Computed values

compound & symmetry & system & functional & remark & result \\
\hline
CoNiCu5 & C2/c & - & EAM (force field) & - & volume 11.6 Å³/atom \\
Pd$_{2}$NiGe$_{4}$ (11$\bar{2}$0) & R$\bar{3}$m & 7.7 Å thick film & DFT-HSE06 & doubtful: it includes the strain energy of another functional's geometry & surface energy 0.97 J/m2 \\
wurtzite-stannite Li$_{2}$CdGeS$_{4}$ (010) & - & 13.6 Å thick film & DFT-r2SCAN & - & surface energy 0.26 J/m2 \\
CoNi2Zn & P4/mmm & - & DFT-r2SCAN & - & magnetic moment 0.71 μB/atom \\
Cs$_{4}$Cu$_{2}$SbBi & Amm2 & Zn$_\text{Cu}$, 12.5% Zn doping & r²SCAN+D4 & - & net spin moment of the cell 1 μB; largest spin moment on one atom 0.090 μB \\
Ca5Pd4Ag & P4/mmm & (110) surface, 7.4 Å film & r²SCAN+SOC & - & density of states within about 0.2 eV of the Fermi level 0.345 states/eV per atom \\
Rh$_{2}$Au$_{3}$Zn$_{4}$ & P$\bar{3}$m1 & - & DFT-PBEsol & - & density of states within about 0.4 eV of the Fermi level 0.270 states/eV per atom \\
CaLu$_{2}$O$_{4}$ & Cmcm & Sb$_\text{Ca}$, on 1 of 4 sublattice sites & DFT-PBEsol & - & net spin moment of the cell 1 μB; largest spin moment on one atom 0.172 μB \\